Simulation summary

V_O + H near the Al₂O₃/GaN(0001) interface, a-Al₂O₃/GaN(0001) Ga-face, interface 1, 4.8 Å into the a-Al₂O₃ | HSE06 (remark: one site in one model; includes a wider rearrangement of the stack; the defect moves or rebonds away from this site; a lower structure may be missing; the passivant doesn't stay bonded at the defect; not checked against measurements) | H binding energy (positive if bound) relative to interstitial H 5.1 Å into amorphous Al₂O₃, Fermi level at the VBM of GaN -1.38 eV | E_b (>0 bound) vs. interstitial H at 5.1 Å in a-Al₂O₃, E_F at mid-gap of GaN -1.38 eV